Simulation summary

Calculations on MoRuN [I-4m2] (at 12 GPa) with PET-OMat-S (machine-learned potential) yield a volume of 11.3 Å³/atom.
Calculations on MnFePd3Ni3 [P-4m2] (biaxial ε_∥ = +0.5%, (001) plane) with PET-OMat-S (machine-learned potential) yield a volume of 13.2 Å³/atom.